r²SCAN run on Pd (space group Fm-3m) finished: density of states within about 0.2 eV of the Fermi level = 2.161 states/eV per atom, mean Fermi velocity = 2.929 10⁵ m/s, shear modulus (Hill average) = 41.38 GPa, Young's modulus (Hill average) = 115.5 GPa, elastic constant C11 = 214.9 GPa, elastic constant C12 = 170.6 GPa [experiment: shear modulus = 46.15 GPa (cubic, 298 K), Young's modulus = 121 GPa (isotropic mean value), C11 = 234.1 GPa (fcc, 0 K), C12 = 176 GPa (cubic, single crystal)]
PET-MAD-S 1.6 (machine-learned potential) run on monoclinic WNb3Si2 (space group C2) finished: lowest optical phonon at the zone centre (negative if imaginary) = 106.9 cm⁻¹
SevenNet-l3i5 (machine-learned potential) run on tetragonal TiSnBa2O6 (space group P4/mmm) finished: formation energy = -2.63 eV/atom
GGA-PBE run on rhombohedral Ni2PtRu (space group R-3m) finished: calculated band gap = 0.00 eV
optB88-vdW run on trigonal Zn6SSe3Te2 (space group P3m1), external pressure of 4.5 GPa finished: electron effective mass = 0.11 m_e
DFT-LDA run on orthorhombic ordered Sn0.25Ge0.25Si0.5O2 (space group Pmmm), +1.6% axial strain in the [010] direction finished: electron effective mass = 0.29 m_e
PBE+D3 run on rock salt silver monochloride (space group Fm-3m), in the AgBr lattice finished: calculated smallest direct gap = 2.621 eV [experiment: unstrained AgCl (Fm-3m): smallest direct gap = 5.15 eV (single crystal, direct transition at zone centre)]
SevenNet-l3i5 (machine-learned potential) run on monoclinic AlSc5N6 (space group C2/m), (001)-plane biaxial strain: -2% finished: volume = 10.8 Å³/atom
rev-vdW-DF2+U run on tetragonal MnCaSb2 (space group I4/mmm), external pressure of 8 GPa finished: largest spin moment on one atom = 4.217 μB
GGA-PBEsol run on GaSc3N4 (space group C2/m) finished: mean distance from the Ga site to its 6 nearest neighbours = 2.193 Å
r²SCAN run on CdZnSc4O8 (space group F-43m), at 20 GPa finished: electron effective mass = 0.46 m_e
LAK run on PbSe (lead monoselenide), nanosheet finished: calculated smallest direct gap = 1.843 eV
GGA-PBE run on rhombohedral Sb2STe2 (space group R3m), (0001)-plane biaxial strain: +2.25% finished: calculated smallest direct gap = 0.303 eV
DFT-LDA run on face-centered cubic iridium finished: bulk modulus = 406 GPa [experiment: bulk modulus = 362 GPa]
r²SCAN run on Ba4Sb3 (space group I-43d), on the lattice of Ba4Bi3 (remark: doubtful) finished: density of states within about 0.4 eV of the Fermi level = 0.660 states/eV per atom
PET-MAD-S 1.6 (machine-learned potential) run on orthorhombic SnZnPAs (space group I2_12_12_1) (remark: without LO-TO splitting) finished: highest zone-center phonon = 320 cm-1
PBE0 run on trigonal Pb3SeTe2 (space group P-3m1) finished: calculated band gap = 1.65 eV
GGA-PBE run on NaLiTaNbO6 (space group R3), +2.4% biaxial strain in the (0001) plane finished: lattice constant a = 5.518 Å, lattice constant c = 13.77 Å, density = 5.483 g/cm³, mean distance to the nearest neighbour = 1.993 Å, shortest distance from Li to its first shell of neighbours = 2.211 Å, longest distance from Li to its first shell of neighbours = 2.392 Å
GGA-PBE run on V3Mn3C (space group Fd-3m) finished: lattice constant a = 10.81 Å
PET-OMat-S (machine-learned potential) run on monoclinic MoNbTaSi6 (space group P2) finished: volume = 14.3 Å³/atom
GGA-PBEsol run on hexagonal NbBaO3 (space group P6_3/mmc) finished: density = 6.454 g/cm³, mean distance to the nearest neighbour = 2.223 Å, lattice constant a = 5.928 Å, lattice constant c = 9.409 Å, mean distance from the Nb site to its 6 nearest neighbours = 2.050 Å
GGA-PBE run on trigonal ordered In0.5Al0.5P0.5As0.5 (space group P3m1), (0001)-plane biaxial strain: -0.8% finished: lattice constant a = 4.075 Å, lattice constant c = 6.834 Å, density = 4.184 g/cm³, mean distance to the nearest neighbour = 2.492 Å, shortest distance from P to its first shell of neighbours = 2.455 Å, longest distance from P to its first shell of neighbours = 2.582 Å
GW (G0W0 from LDA) run on cubic perovskite strontium titanium trioxide, +2.4% axial strain in the [110] direction finished: calculated band gap = 3.26 eV [experiment: unstrained SrTiO3 (perovskite, Pm-3m): band gap = 3.1 eV (indirect)]
DFT-LDA run on hexagonal MoVN2 (space group P-6m2), (0001)-plane biaxial strain: +1% finished: volume = 9.2 Å³/atom